With r2SCAN+rVV10, we obtain for a 2D sheet of W₂Te₃S in #8 (1 layer) an IP of 4.95 eV.